Formula; Space group; System; Functional; Remark; log10 of the equilibrium concentration of dissolved Br in atoms per host atom at 100 °C; log10 of the equilibrium concentration of dissolved Br in atoms per host atom at 400 °C; log10 of the equilibrium concentration of dissolved Br in atoms per host atom at 800 °C
Al; Fm3̄m; bound vacancy–bromine pair, exposed to Br₂ gas at 1 bar, equilibrium vacancy population, compound formation suppressed; RPBE on rescaled r²SCAN geometries; not checked against measurements; -32.8; -19.9; -13.8
Ti₂N; P4₂/mnm; Brᵢ, P_Br₂ = 1 bar, solid solution only, compounds not considered; r²SCAN+rVV10 on rescaled r²SCAN geometries; not checked against measurements; -54.8; -32.5; -22.1
IrAl; Pm3̄m; Brᵢ, P_Br₂ = 1 bar, solid solution only, compounds not considered; r²SCAN+rVV10 on rescaled r²SCAN geometries; "not checked against measurements; the real crystal is probably full of vacancies, unlike this ideal one; the small cell strains the interstitial, raising its energy"; -153.4; -86.9; -56.0
RhAl; Pm3̄m; Brᵢ, P_Br₂ = 1 bar, solid solution only, compounds not considered; PBEsol on rescaled r²SCAN geometries; "not checked against measurements; the small cell strains the interstitial, raising its energy"; -122.9; -70.0; -45.5